Calculated properties

Formula	Case	Method	Remark	Result
gaseous SiH3(nBu)	name: butylsilane	ωB97X-D3(BJ)	-	Hirshfeld charge on the Si atom 0.30 e; Hirshfeld charge on each lone H on the central Si -0.08 e; Hirshfeld charge on the butyl ligand -0.05 e
gaseous SiHMeCl2⁺	doublet, cation of: dichloro(methyl)silane	ωB97X-D3(BJ)	-	Hirshfeld charge on the Si atom 0.50 e; Hirshfeld charge on the lone H on the central Si 0.02 e; Hirshfeld charge on the methyl ligand 0.34 e; Hirshfeld charge on each Cl atom 0.07 e; Hirshfeld spin population on the Si atom 0.17; Hirshfeld spin population on the lone H on the central Si 0.05
gaseous SiH3I	name: iodosilane	ωB97X-D3(BJ)	-	Hirshfeld charge on the Si atom 0.27 e; Hirshfeld charge on each H atom -0.06 e; Hirshfeld charge on the I atom -0.09 e
gaseous SiCl3(O2CH)⁻	doublet, anion of: trichloro(formato)silane	ωB97X-D3(BJ)	-	Hirshfeld charge on the Si atom 0.23 e; least positive Hirshfeld charge on one Cl atom -0.32 e; most positive Hirshfeld charge on one Cl atom -0.22 e; Hirshfeld charge on the formato ligand -0.38 e; Hirshfeld spin population on the Si atom 0.54; lowest Hirshfeld spin population on one Cl atom 0.05
gaseous SiCl3(Me-amd)	name: trichloro(N,N'-dimethylacetamidinato)silane	ωB97X-D3(BJ)	-	Hirshfeld charge on the Si atom 0.35 e; least positive Hirshfeld charge on one Cl atom -0.20 e; most positive Hirshfeld charge on one Cl atom -0.15 e; Hirshfeld charge on the N,N'-dimethylacetamidinato ligand 0.15 e
gaseous SiMe2Ph	name: dimethyl(phenyl)silicon	ωB97X-D3(BJ)	-	Hirshfeld charge on the Si atom 0.27 e; Hirshfeld charge on each methyl ligand -0.08 e; Hirshfeld charge on the phenyl ligand -0.11 e; Hirshfeld spin population on the Si atom 0.72; Hirshfeld spin population on each methyl ligand 0.08; Hirshfeld spin population on the phenyl ligand 0.12
gaseous SiMe3(StBu)⁺	doublet, cation of: (tert-butanethiolato)trimethylsilane	ωB97X-D3(BJ)	-	Hirshfeld charge on the Si atom 0.42 e; Hirshfeld charge on each methyl ligand 0.00 e; Hirshfeld charge on the tert-butanethiolato ligand 0.58 e; Hirshfeld spin population on the Si atom 0.03; Hirshfeld spin population on each methyl ligand 0.01; Hirshfeld spin population on the tert-butanethiolato ligand 0.92
gaseous SiMe3⁺	singlet, cation of: trimethylsilyl radical	ωB97X-D3(BJ)	-	Hirshfeld charge on the Si atom 0.72 e; Hirshfeld charge on each methyl ligand 0.09 e
gaseous SiMe2I⁺	singlet, cation of: iododimethylsilicon	ωB97X-D3(BJ)	-	Hirshfeld charge on the Si atom 0.58 e; Hirshfeld charge on each methyl ligand 0.10 e; Hirshfeld charge on the I atom 0.21 e
gaseous SiF2(NEt2)⁻	singlet, anion of: (diethylamido)difluorosilicon	ωB97X-D3(BJ)	-	Hirshfeld charge on the Si atom -0.03 e; Hirshfeld charge on each F atom -0.30 e; Hirshfeld charge on the diethylamido ligand -0.37 e
gaseous SiMe3I⁺	doublet, cation of: iodotrimethylsilane	ωB97X-D3(BJ)	-	Hirshfeld charge on the Si atom 0.45 e; Hirshfeld charge on each methyl ligand 0.02 e; Hirshfeld charge on the I atom 0.47 e; Hirshfeld spin population on the Si atom 0.02; Hirshfeld spin population on each methyl ligand 0; Hirshfeld spin population on the I atom 0.95
gaseous SiBr3⁺	singlet, cation of: tribromosilyl radical	ωB97X-D3(BJ)	-	Hirshfeld charge on the Si atom 0.48 e; Hirshfeld charge on each Br atom 0.17 e
gaseous Si(OMe)3(OAc)⁻	doublet, anion of: (acetato)trimethoxysilane	ωB97X-D3(BJ)	the ion is at best metastable	Hirshfeld charge on the Si atom 0.50 e; least positive Hirshfeld charge on one methoxo ligand -0.30 e; most positive Hirshfeld charge on one methoxo ligand -0.27 e; Hirshfeld charge on the acetato ligand -0.67 e; Hirshfeld spin population on the Si atom 0.04; lowest Hirshfeld spin population on one methoxo ligand 0.00
gaseous SiCl(NMe2)3	name: chlorotris(dimethylamino)silane	ωB97X-D3(BJ)	-	Hirshfeld charge on the Si atom 0.44 e; Hirshfeld charge on the Cl atom -0.17 e; Hirshfeld charge on each dimethylamido ligand -0.09 e
gaseous SiMe2(NH2)	name: amidodimethylsilicon	ωB97X-D3(BJ)	-	Hirshfeld charge on the Si atom 0.27 e; Hirshfeld charge on each methyl ligand -0.09 e; Hirshfeld charge on the amido ligand -0.09 e; Hirshfeld spin population on the Si atom 0.69; Hirshfeld spin population on each methyl ligand 0.09; Hirshfeld spin population on the amido ligand 0.12
gaseous SiMe2(nBu)⁺	singlet, cation of: butyldimethylsilicon	ωB97X-D3(BJ)	-	Hirshfeld charge on the Si atom 0.58 e; Hirshfeld charge on each methyl ligand 0.05 e; Hirshfeld charge on the butyl ligand 0.31 e
gaseous SiEt2Cl2⁺	doublet, cation of: dichlorodiethylsilane	ωB97X-D3(BJ)	-	Hirshfeld charge on the Si atom 0.45 e; least positive Hirshfeld charge on one ethyl ligand 0.13 e; most positive Hirshfeld charge on one ethyl ligand 0.39 e; Hirshfeld charge on each Cl atom 0.01 e; Hirshfeld spin population on the Si atom 0.16; lowest Hirshfeld spin population on one ethyl ligand 0.09
gaseous SiCl(OMe)3⁻	doublet, anion of: chlorotrimethoxysilane	ωB97X-D3(BJ)	the ion is at best metastable	Hirshfeld charge on the Si atom 0.31 e; Hirshfeld charge on the Cl atom -0.45 e; least positive Hirshfeld charge on one methoxo ligand -0.31 e; most positive Hirshfeld charge on one methoxo ligand -0.28 e; Hirshfeld spin population on the Si atom 0.60; Hirshfeld spin population on the Cl atom 0.20
gaseous SiOCl	name: chlorooxosilicon	ωB97X-D3(BJ)	-	Hirshfeld charge on the Si atom 0.47 e; Hirshfeld charge on the O atom -0.41 e; Hirshfeld charge on the Cl atom -0.06 e; Hirshfeld spin population on the Si atom 0.62; Hirshfeld spin population on the O atom 0.22; Hirshfeld spin population on the Cl atom 0.16
gaseous Si(NEt2)⁺	singlet, cation of: (diethylamido)silicon	ωB97X-D3(BJ)	-	Hirshfeld charge on the Si atom 0.58 e; Hirshfeld charge on the diethylamido ligand 0.42 e
gaseous SiH2Et⁻	singlet, anion of: ethyldihydridosilicon	ωB97X-D3(BJ)	-	Hirshfeld charge on the Si atom -0.35 e; Hirshfeld charge on each lone H on the central Si -0.16 e; Hirshfeld charge on the ethyl ligand -0.34 e
gaseous SiMe2(NEt2)⁻	singlet, anion of: (diethylamido)dimethylsilicon	ωB97X-D3(BJ)	-	Hirshfeld charge on the Si atom -0.10 e; Hirshfeld charge on each methyl ligand -0.26 e; Hirshfeld charge on the diethylamido ligand -0.37 e
gaseous Si(tBu)Cl2⁻	singlet, anion of: (tert-butyl)dichlorosilicon	ωB97X-D3(BJ)	-	Hirshfeld charge on the Si atom -0.04 e; Hirshfeld charge on the tert-butyl ligand -0.36 e; Hirshfeld charge on each Cl atom -0.30 e
gaseous SiF(NH2)3	name: triaminofluorosilane	ωB97X-D3(BJ)	-	Hirshfeld charge on the Si atom 0.50 e; Hirshfeld charge on the F atom -0.22 e; least positive Hirshfeld charge on one amido ligand -0.10 e; most positive Hirshfeld charge on one amido ligand -0.08 e
gaseous SiMe3(dmp)	name: (3-dimethylaminopropyl)trimethylsilane	ωB97X-D3(BJ)	-	Hirshfeld charge on the Si atom 0.38 e; Hirshfeld charge on each methyl ligand -0.10 e; Hirshfeld charge on the 3-dimethylaminopropyl ligand -0.08 e
gaseous SiH2(OH2)	name: aquadihydridosilicon	ωB97X-D3(BJ)	-	Hirshfeld charge on the Si atom -0.03 e; least positive Hirshfeld charge on one lone H on the central Si -0.13 e; most positive Hirshfeld charge on one lone H on the central Si -0.12 e; Hirshfeld charge on the aqua ligand 0.29 e
gaseous Si(CF3)3⁻	singlet, anion of: tris(trifluoromethyl)silicon	ωB97X-D3(BJ)	-	Hirshfeld charge on the Si atom -0.09 e; Hirshfeld charge on each trifluoromethyl ligand -0.30 e
gaseous SiMe2(NCO)⁻	singlet, anion of: (isocyanato)dimethylsilicon	ωB97X-D3(BJ)	-	Hirshfeld charge on the Si atom -0.06 e; Hirshfeld charge on each methyl ligand -0.24 e; Hirshfeld charge on the isocyanato ligand -0.46 e
gaseous SiI4	name: silicon tetraiodide	ωB97X-D3(BJ)	-	Hirshfeld charge on the Si atom 0.15 e; Hirshfeld charge on each I atom -0.04 e
gaseous Si(OH)(OtBu)	name: (tert-butoxo)(hydroxo)silicon	ωB97X-D3(BJ)	-	Hirshfeld charge on the Si atom 0.26 e; Hirshfeld charge on the hydroxo ligand -0.15 e; Hirshfeld charge on the tert-butoxo ligand -0.12 e
gaseous SiMe3(StBu)	name: (tert-butanethiolato)trimethylsilane	ωB97X-D3(BJ)	-	Hirshfeld charge on the Si atom 0.35 e; Hirshfeld charge on each methyl ligand -0.09 e; Hirshfeld charge on the tert-butanethiolato ligand -0.09 e
gaseous SiH3(NMe2)	name: (dimethylamino)silane	ωB97X-D3(BJ)	-	Hirshfeld charge on the Si atom 0.34 e; least positive Hirshfeld charge on one lone H on the central Si -0.09 e; most positive Hirshfeld charge on one lone H on the central Si -0.08 e; Hirshfeld charge on the dimethylamido ligand -0.08 e